First-principles data

| Compound | System | Theory | Remark | Ground-state QTAIM charge of F [e] | Bader atomic charge q(F) in the core-hole final state, hole charge counted [e] | Gain in QTAIM electron population of the adsorbate due to the core hole (exaggerates the charge transfer) | Initial-state F 1s CLS range over like atoms (max − min) [eV] |
|---|---|---|---|---|---|---|---|
| hydroxylated (001) surface of monoclinic HfO2 with 7.6 bridging OH groups per nm² | F atom (in F5Mo; bonded to Mo; accepting an H bond from O; one of 4 alike) of reacted MoF6 (split into F5MoO (with O from the slab, on Hf) and F (on Hf)), surface concentration Γ = 0.95 nm⁻² | r2SCAN on r2SCAN+rVV10 geometries | other products may be lower | -0.62 | 0.04 | 0.23 | 0.10 |